Task: estimate the r²SCAN+D3(BJ)-ATM result for aluminum-site tungsten in 211 MAX phase Ti<sub>2</sub>AlC (site fraction 1/8).
Answer: substitution energy 2.53 eV

Task: estimate the PET-OMat-S (machine-learned potential) result for aluminum-site cadmium (next to 2 Co, 2 Ni and 4 Pt) in monoclinic CoPt<sub>3</sub>Ni<sub>2</sub>Al<sub>6</sub> (C2/m) (site fraction 1/12) (remark: not the ground state).
Answer: substitution energy 1.50 eV

Task: estimate the SevenNet-l3i5 (machine-learned potential) result for Zr substituting for Sc (12-fold site) in Sc5Pd2Au (I4/mcm) (1 in 20).
Answer: substitution energy 0.40 eV

Q: What does r2SCAN meta-GGA give for nitrogen-site arsenic in beta-TaNO (P2<sub>1</sub>/c) (site fraction 1/16)?
A: The substitution energy is 6.11 eV.

Task: estimate the r²SCAN+SOC result for tin-site gallium in trigonal Sc<sub>6</sub>PtSn<sub>2</sub> (P31m) (site fraction 1/12) (remark: doubtful: it includes the strain energy of another functional's geometry).
Answer: substitution energy 0.42 eV

Task: estimate the DFT (PBEsol) result for Mg substituting for Sc (site 1 of 2) in Sc8CuC4 (P-1) (1 in 16) (remark: doubtful: it relaxed to a cell whose proportions differ from the given one's by over 8%).
Answer: substitution energy 0.87 eV

Task: estimate the HSE06 hybrid DFT result for Cu substituting for Au in Au3Ag7Zn (P3) (1 in 9) (remark: doubtful: it includes the strain energy of another functional's geometry).
Answer: substitution energy 0.34 eV

Q: What does r²SCAN+rVV10+SOC give for selenium-site nitrogen in hexagonal Zr<sub>5</sub>Sb<sub>3</sub>Se (P6<sub>3</sub>/mcm) (site fraction 1/4) (remark: doubtful: it includes the strain energy of another functional's geometry)?
A: The substitution energy is -0.96 eV.

Q: What does DFT (PBEsol) give for substitutional iron in rhombohedral antimony (site fraction 1/32)?
A: The substitution energy is 1.70 eV.

Task: estimate the r2SCAN meta-GGA result for titanium-site niobium in hexagonal TiCu<sub>2</sub> (P6/mmm) (site fraction 1/9).
Answer: substitution energy 0.15 eV

Task: estimate the GAM result for palladium-site arsenic in MoSi2-type Ti<sub>2</sub>Pd (I4/mmm) (site fraction 1/9) (remark: doubtful: it includes the strain energy of another functional's geometry).
Answer: substitution energy -0.10 eV

Task: estimate the r²SCAN+SOC result for mercury-site gallium (site 1 of 3) in monoclinic Cd<sub>5</sub>Hg<sub>3</sub>Se<sub>4</sub>Te<sub>4</sub> (Pm) (site fraction 1/6) (remark: doubtful: it includes the strain energy of another functional's geometry).
Answer: substitution energy 0.03 eV

Task: estimate the r2SCAN meta-GGA result for strontium-site sodium in trigonal SrLaPd<sub>2</sub>As<sub>2</sub> (P-3m1) (site fraction 1/4).
Answer: substitution energy 2.03 eV

Task: estimate the r²SCAN+SOC result for tantalum-site scandium in WC-type tantalum nitride (site fraction 1/18).
Answer: substitution energy 0.19 eV

Task: estimate the PET-MAD-S 1.6 (machine-learned potential) result for gallium-site indium in trigonal Sr<sub>6</sub>RhGa<sub>2</sub> (P31m) (site fraction 1/6).
Answer: substitution energy -0.40 eV

Task: estimate the r2SCAN meta-GGA result for gallium-site zinc in tetragonal CuGaSiSe<sub>4</sub> (I-4) (site fraction 1/5).
Answer: substitution energy 0.59 eV

Task: estimate the r2SCAN meta-GGA result for Ni substituting for Co in CoPdCuSn (P3m1) (1 in 9).
Answer: substitution energy -0.96 eV

Q: What does rVV10 give for indium-site cadmium in tetragonal Np<sub>2</sub>Pd<sub>2</sub>In (P4/mbm) (site fraction 1/6) (remark: not the ground state; doubtful: it includes the strain energy of another functional's geometry)?
A: The substitution energy is 0.09 eV.

Q: What does PET-OMat-S (machine-learned potential) give for Si substituting for C in YMn2Al2C (P4/mmm) (1 in 4)?
A: The substitution energy is -0.32 eV.

Task: estimate the MACE-MPA-0 (machine-learned potential) result for carbon-site boron (site 3 of 3) in rhombohedral Ta<sub>6</sub>C<sub>3</sub>N (R3) (site fraction 1/12).
Answer: substitution energy 0.26 eV

Task: estimate the r²SCAN+D3(BJ) result for aluminum-site cadmium in monoclinic AlSBr (C2/m) (site fraction 1/12).
Answer: substitution energy 2.89 eV

Task: estimate the SevenNet-0 (machine-learned potential) result for Ga substituting for B in Ba3Pt7B2 (C2/m) (1 in 6).
Answer: substitution energy -0.58 eV

Q: What does r²SCAN+rVV10 give for silicon-site gallium (site 3 of 5) in monoclinic ordered Sn<sub>0.1875</sub>Si<sub>0.3125</sub>Ge<sub>0.5</sub> (Pm) (site fraction 1/10)?
A: The substitution energy is -0.19 eV.

Task: estimate the SG4 result for Pd substituting for Ag in Nb2MoRu4Ag (P4/mmm) (1 in 4) (remark: doubtful: it includes the strain energy of another functional's geometry).
Answer: substitution energy -0.73 eV